Calculated properties

compound; symmetry; case; theory; result
W2Se; P4/nmm; at the lattice parameters of Ta2Se; LDA; calculated band gap 0.00 eV
VNi2LaO7; Pmmn; -; PBE+U; formation energy -1.94 eV per atom